MgO (Fm-3m), (001) surface, 16.8 Å film; PBE+D3; theoretical band gap: 4.00 eV; vs experiment: bulk MgO (Fm-3m): band gap = 7.77 eV